First-principles data

Formula, Case, Theory, Remark, "co-adsorption energy of both molecules before reaction, negative if bound [eV]", Reaction energy from separated reactants to separated products [eV], Energy of the separated products relative to the separated reactants for the best site identified [eV], "Reaction energy ΔE from non-interacting reactants to adsorbed products, desorption not included [eV]", Desorption energy of the two gas-phase products [eV]
β-Si3N4(0001) surface with 6.0 NH2/nm² and 6.0 NH/nm², "reaction N-Ti(NMe2)3* + NH3 + NH3 → N-Ti(NH2)(NMe2)2* + HNMe2 + NH3 (co-reactant's ligand exchange; following N-H* + Ti(NMe2)4 → N-Ti(NMe2)3* + HNMe2; the grafted Ti is bonded to one NH of the surface), simulation cell of area 1.50 nm²", HSE06-D3(BJ)//r2SCAN+rVV10, not checked against measurements, -0.62, 0.07, -0.07, -0.21, 0.29